crystal; symmetry; theory; calculated band gap [eV]
KCdCl3; R-3m; DFT-HSE06; 4.52
Ge2ON2; Cmc2_1; DFT-r2SCAN; 3.39